- Ti₇FeN₂ [Fm-3m]: rMS-RPBEl (remark: not the ground state) formation enthalpy -0.70 eV/atom
- SrIr₂SiGe [I4mm]: DFT-HSE06 formation enthalpy -0.88 eV/atom